crystal  symmetry  theory  relative total energy (P3m1 phase taken as zero) [meV per atom]
SiC  P-6m2  PET-OMat-S (machine-learned potential)  776.1